DFT results

Formula  Space group  Functional  Remark  net magnetic moment μ [μ_B/atom]
cubic AlRuBi₂O₆  Fm-3m  WC  doubtful  0.06